[DFT-r2SCAN] In interstitial in a-SiOCN with 11% H, charge +3, mean over cells' lowest sites (remark: this method missed its lab check; the glass is a bond-switching model): distance from In to its nearest atom = 2.08 Å